Computed values

| Crystal | Space group | Method | Formation energy [eV/atom] |
|---|---|---|---|
| hexagonal Nb2Zr | P63/mmc | r2SCAN+D4 | 0.03 |
| ScZr2N3 | Pnnm | r²SCAN | -2.06 |
| K3Se3Cl | Amm2 | r2SCAN+rVV10 | -1.30 |
| trigonal GaLi3N4Y2 | P-3m1 | r²SCAN | -1.13 |
| orthorhombic FNO2 | Cmc21 | r2SCAN+rVV10 | -0.53 |
| trigonal Nb2O6Pb | P-31c | r²SCAN | -2.59 |
| CoRuSi2 | P4/mmm | r²SCAN | -0.46 |
| MgSc3CrZr3N8 | P2/m | r²SCAN | -1.79 |
| SrCaZnP2 | Cmc21 | HSE06 | -1.03 |
| rhombohedral Bi2CaLi2Na2 | R-3m | HSE06+D3 | -0.73 |
| hexagonal Al7B24Ti4 | P6mm | r²SCAN | -0.37 |
| orthorhombic IrTa | Cmcm | r²SCAN | -0.65 |
| orthorhombic B4CrNd | Pbam | r²SCAN | -0.57 |
| hexagonal As3Mo2S3SeSi3 | P-6 | r2SCAN+D4 | -0.51 |
| AlS | Imm2 | r²SCAN | -0.96 |
| trigonal K6O | P-3m1 | r²SCAN | -0.41 |
| tetragonal HfO6Ti2 | P42/mnm | HSE06 | -3.30 |
| hexagonal SbTe3TiZr3 | P-6m2 | r²SCAN | -0.87 |
| orthorhombic GeO5Y2 | Pnma | r²SCAN | -3.17 |
| rhombohedral C3ClSTa4 | R3m | r²SCAN | -0.89 |
| monoclinic GaMgN3Si | Cc | r²SCAN | -1.12 |
| trigonal F4TbTl | P3m1 | r²SCAN | -3.60 |
| monoclinic MgO8ThV2 | P21 | r2SCAN+U | -2.95 |
| cubic NiTc3V4 | Im-3m | r²SCAN | -0.32 |